{"compound": "WIr", "space_group": "P4/mmm, No. 123", "method": "PBE", "lowest ω_opt(Γ) (< 0 if imaginary) [cm-1]": 117.7}
{"compound": "Sr2TiSnO6", "space_group": "P4/mmm, No. 123", "system": "P = 6 GPa", "method": "rigid-ion Morse (force field)", "lowest ω_opt(Γ) (< 0 if imaginary) [cm-1]": -44.88}
{"compound": "ordered Si0.5Ge0.5", "space_group": "Amm2, No. 38", "system": "biaxial ε∥ = -1.2%, (100) plane", "method": "Tersoff (force field)", "lowest ω_opt(Γ) (< 0 if imaginary) [cm-1]": 121.6}
{"compound": "GaAl2N2As", "space_group": "Imm2, No. 44", "method": "PBE", "lowest ω_opt(Γ) (< 0 if imaginary) [cm-1]": 116.8}
{"compound": "Y3TlZnP4", "space_group": "P-43m", "system": "-0.8% biaxial strain in the (001) plane", "method": "PBE", "lowest ω_opt(Γ) (< 0 if imaginary) [cm-1]": 51.59, "direction-averaged optical dielectric constant": 8.508}
{"compound": "CdSnSeTe", "space_group": "P3m1", "method": "PET-OMAD-S (machine-learned potential)", "lowest ω_opt(Γ) (< 0 if imaginary) [cm-1]": 43.11}
{"compound": "Heusler Rh2CuSn", "system": "biaxial ε∥ = +3.6%, (001) plane", "method": "MACE-MPA-0 (machine-learned potential)", "lowest ω_opt(Γ) (< 0 if imaginary) [cm-1]": 140.6}
{"compound": "B3AlIn2N6", "space_group": "P31m", "method": "PBEsol", "remark": "doubtful", "lowest ω_opt(Γ) (< 0 if imaginary) [cm-1]": -35.70}